DFT results

Mo2CuRuNi2Ga2 (space group C222) was studied in r²SCAN, where its B_0 equals 216 GPa.

Within HSE06, B3 Bi1 P2 (space group #156) (cell parameters taken from B3P2Sb) is found to have a DOS within ~0.4 eV of E_F of 0.055 states/eV per atom.

Be6 O5 Te1 (space group #157) was studied in PBEsol, where its E_f equals -2.0 eV atom⁻¹.

Within LDA, Ca4 N1 P1 Te1 (space group #63) (cell parameters taken from Ca4NAsTe) is found to have a calculated VBM–CBM gap of 0.5 eV.

N4 Nb1 Ru1 Zr2 (space group #25) was studied in r²SCAN, where its E_f equals -1.1 eV atom⁻¹.

Within PBEsol, Hf1 O4 Pt1 (space group #109) is found to have a Debye characteristic temperature from elastic data of 410.7 K.

Within MACE-MPA-0 (machine-learned potential), Hf2 Nb3 S12 V3 (space group #1) is found to have a B_0 of 49 GPa.

Within PBEsol, TiV2Au (space group F-43m) is found to have a bulk resistivity at room temperature of 45 micro-ohm cm.

Within LDA, Au2 Mg1 Y1 Zn2 (space group #164) is found to have an E_f of -0.6 eV atom⁻¹.

Within r²SCAN, Cd2 Cs2 Po2 S1 (space group #12) (remark: without LO-TO splitting) is found to have a highest Γ-point phonon frequency of 312 cm-1.

Within r2SCAN+rVV10, Ni1 Ru5 (space group #187) (at p = 5 GPa) is found to have a DOS within ~0.2 eV of E_F of 0.890 states/eV per atom.

Within PBEsol, Pd3 Si2 (space group #166) (biaxially strained by +2.4% in the (0001) plane, cell otherwise fixed) is found to have a lowest Γ-point phonon frequency excluding acoustic modes (imaginary reported as negative) of 57.27 cm-1.

CsF2 (space group I4/mmm) was studied in r²SCAN, where its lowest Γ-point phonon frequency excluding acoustic modes (imaginary reported as negative) equals 118.5 cm-1.

In1 S1 Sc2 (space group #166) was studied in PBEsol, where its E_f equals -1.3 eV atom⁻¹.

Within PBEsol, Ti1 Zn1 Zr1 (space group #107) (cell parameters taken from ZrTiAg) is found to have a lowest Γ-point phonon frequency excluding acoustic modes (imaginary reported as negative) of 141.2 cm-1.

Within PBEsol, F6 Hg1 Li2 Mg1 (space group #146) (+3% strain applied along the [0001] axis) is found to have a mean atomic volume of 11 Å3/atom.